Computed values

Within r2SCAN (VASP, on a learned potential's structure, mesh: 3), interfacial Si migration in Si(110)/SiO2 (model G, entry 55, route Si(0)-C-O, C-substituted Si(+1) site, Si-Si = 2.34 Å, Si-O-Si = 150 deg, strain = +1.0%) is found to have a formation energy relative to the atom in crystalline Si of 2.71 eV.
substitutional C on Si site 1 (2 Ge and 2 Si neighbors) in layer 2 of the a-Ti0.50(Si,Ge)0.50/Si0.5Ge0.5 interface (sample 17) was studied in HSE06 + spin-orbit coupling, where its segregation energy from the bulk equals -0.36 eV and its shift of the electron barrier equals 0.03 eV.
sample 2 of the contact of amorphous Ti0.33Si0.67 on silicon with Si replaced by In at plane 2, site 1 (4 Si neighbours) was studied in r2SCAN (VASP, relaxed, k points: 4, spin orbit: False), where its segregation energy from the bulk equals -0.45 eV, its shift of the electron barrier equals 0.104 eV and its volume added by the dopant equals 10.2 Å³.
Within the mean of r2SCAN and BEEF-vdW, O_ads on Rh/Re(0001) capped with one monolayer of Tc is found to have a O adsorption energy at 1/4 ML of -3.90 eV, a O adsorption energy from 1/4 to 1/2 ML of -3.43 eV, a O adsorption energy from 1/2 to 1 ML of -3.09 eV, a change in work function at 1/4 ML of 0.00 eV, a upright O vibration at 1/4 ML of 485 cm⁻¹ and an energy of swapping the top two layers under oxygen of 0.45 eV/atom.
Within DFT-r2SCAN, a Σ13(510) grain boundary in Cu with C in hole 1 and O for its roomy atom and its tight atom taken out is found to have a segregation energy per defect of -0.82 eV, an excess volume of 1.05 Å and a specific resistance of 0.485 fΩ m².
the amorphous Ti0.50(Si,Ge)0.50 contact to Si0.5Ge0.5 with Si replaced by P at film site 2 (sample 15, neighbouring atoms 1 Ti, 2 Ge and 2 Si) was studied in r2SCAN (VASP, relaxed, k points: 4), where its segregation energy from the bulk equals -0.64 eV, its shift of the electron barrier equals -0.143 eV and its volume added by the dopant equals 2.11 Å³.
Within DFT-HSE06, nitrogen diffusion via O-Si⁴⁺-O around site 77 in amorphous SiO2 model A (Si-O-Si bond angles of 137° and 126°) is found to have an energy change in the hop of -0.710 eV.
Within r2SCAN (our DFT code, free layers: 2, k points: 12, layers: 4), O2 on Pd(111) in the presence of 1/2 ML of O adatoms is found to have a O2 dissociation barrier of 1.89 eV, a O2 dissociative adsorption energy of 0.53 eV and a work function before O2 arrives of 6.29 eV.
sample 2 of the contact of amorphous Hf0.50Si0.50 on silicon with Si replaced by As at plane 4, site 1 (4 Si neighbours) was studied in DFT-r2SCAN, where its volume added by the dopant equals 5.18 Å³, its energy left once the dopant is taken out equals 0.00023 eV and its volume change left once the dopant is taken out, in size equals 0.16 Å³.
a Σ3(111) grain boundary in Cu with a vacancy at the compressed site (4-fold supercell) was studied in DFT-r2SCAN, where its excess volume equals 0.350 Å and its specific resistance equals 0.185 fΩ m².
carbon diffusion along the Si²⁺–O–Si⁴⁺ bridge (across site 2, ∠Si–O–Si = 128°) in Si(110)/SiO2 interface model A strained by -0.1% was studied in r2SCAN (CP2K, on a learned potential's structure, basis: DZVP), where its migration barrier equals 0.96 eV.
Within r2SCAN (our DFT code, on a learned potential's structure, mesh ang: 32), a Σ13(320) grain boundary in Mo, second form is found to have a boundary energy of 2.198 J/m².
Within the mean of r2SCAN and BEEF-vdW, oxygen on a monolayer of Os on Ir(111) at +8% strain is found to have a O adsorption energy at 1/4 ML of -3.54 eV, a O adsorption energy from 1/4 to 1/2 ML of -2.55 eV and an energy of swapping the top two layers under oxygen of 0.008 eV/atom.
oxygen on the (0001) face of cobalt after a 100-langmuir dose of O2 at 250 K was studied in kinetic Monte Carlo on r2SCAN (VASP, hop ceiling: 0.16), where its oxygen coverage equals 0.36 ML.
a Σ19(331) grain boundary in Cu with substitutional S at the loose site (2-fold supercell) was studied in HSE06 (our DFT code, on a learned potential's structure, coarse mesh), where its segregation energy per defect equals -0.69 eV and its boundary energy equals 0.45 J/m².
O2 on an adsorbate-free palladium monolayer supported on the rhodium (111) surface was studied in the mean of r2SCAN and BEEF-vdW, where its O2 dissociation barrier equals 0.41 eV, its O2 dissociative adsorption energy equals -1.50 eV and its work function before O2 arrives equals 5.19 eV.
Sb for Si in the film (site 4, with 7 Ti and 3 Si as neighbours) at a contact of amorphous Ti0.50Si0.50 on Si, sample 3 was studied in DFT-r2SCAN, where its volume added by the dopant equals 8.54 Å³, its energy left once the dopant is taken out equals 0.00060 eV and its volume change left once the dopant is taken out, in size equals 0.19 Å³.
germanium diffusion via O-Si⁴⁺-O around site 9 (Si-O-Si bond angles of 118° and 126°) in amorphous SiO2 in the presence of an O vacancy was studied in r2SCAN (CP2K, relaxed, arrangements: 3), where its formation energy relative to the atom in crystalline Si equals 6.33 eV.
Within HSE06 (VASP, on a learned potential's structure, mesh: 2), the Bi jump via Si3+–O–Si4+ in Si(110)–SiO2 interface model C (crossing site 5, ∠Si–O–Si = 132°) is found to have an energy change in the hop of -0.510 eV.
Within HSE06 (PySCF), the insertion of SiH(OH) into H3Si-Br is found to have a reaction energy of -194.94 kJ/mol.
Within kinetic Monte Carlo on BEEF-vdW (VASP), O on the Ru(0001) surface under +2% strain following a 14 L O2 exposure at 400 K is found to have an oxygen coverage of 0.68 ML.
a co-doped Σ3(112) W grain boundary in a 3-fold cell, with interstice 1 occupied by F, interstice 3 by P and the tight-site W atom replaced by S was studied in r2SCAN (our DFT code, on a learned potential's structure, mesh ang: 32), where its segregation energy per defect equals -0.64 eV.
Pd hopping along Si³⁺-Si³⁺-O at a Si(001)/SiO2 interface, model B (entry 1: Si-Si 2.26 Å, Si-O-Si 123°) at +1.4% strain was studied in DFT-HSE06, where its energy change in the hop equals 1.24 eV and its migration barrier equals 1.25 eV.
the O/Pt(111) adsorption system was studied in the mean of r2SCAN and BEEF-vdW (remark: may be unconverged), where its change in work function at 1/4 ML equals 0.12 eV.